Computed values

- polar orthorhombic (Pca21) HfO2 with Sc on 3.12% of the cation sites and F on 1.56% of the anion sites, stress-free, one quasi-random Hf31ScO63F cell, uniform polarization reversal with oxygen crossing the cation planes, through Pbcm: HSE06 on r2SCAN+rVV10 geometries calculated energy gap (at the transition state) 5.9 eV
- low-density a-InGaZnO4 model with ρ = 5.24 g·cm⁻³, Zn atom (bonded to 3 O; to 4 O without the defect; 2.12 Å from the defect) at an O vacancy (charge 0; the missing O was bonded to 1 In and 2 Zn; nearest metals Zn at 1.6 Å, In at 1.8 Å, Zn at 2.1 Å, Zn at 3.8 Å and In at 4.0 Å): r²SCAN (remark: such values missed their lab check; a learned potential made the glass) QCC C_Q for Zn-67 34.1 MHz, EFG asymmetry parameter η 0.55
- gas-phase dissociative ionization e⁻ + Zn(NHtBu) → Zn + NHtBu⁺ (rearranged) + 2 e⁻: r2SCAN-D4//ωB97X-D3(BJ) (remark: not checked against measurements) E_th (thermochemical, 0 K) 5.90 eV
- inward diffusion of H at the Ru/Si-terminated CsCl-type RuSi(110) surface, the most weakly bound atom of an adsorbed layer of 9.6 H atoms/nm² (7 per cell), with the others left on the surface, from its most stable site on the surface to that up to 2.15 Å deep: r2SCAN+rVV10 on rescaled rev-vdW-DF2 geometries (remark: not checked against measurements) ZPE-uncorrected overall barrier 1.38 eV